Calculated properties

Compound & System & Functional & Remark & ¹¹⁵In NQCC (C_Q) [MHz] \\
\hline
amorphous InGaZnO4 (cooled at 270 K/ps) & In atom (bonded to 5 O at 2.04 to 2.41 Å), defect-free, quenched sample 6 & r2SCAN with semicore states & such values missed their lab check, which had only other elements; a learned potential made the glass & 246 \\